RPBE predicts that Pd₂Cu₁₂AgAu₉ (001) in P4mm (slab: large) has a RPBE adsorption energy of O of 2.66 eV, a *OOH adsorption energy ΔE from RPBE of 4.31 eV and a difference in adsorption energy (O minus OOH) calculated with the RPBE functional of -1.65 eV.
RPBE predicts that LuSc₃As₄ (100) in Pm-3m (slab: large) has a RPBE adsorption energy of O of 0.34 eV.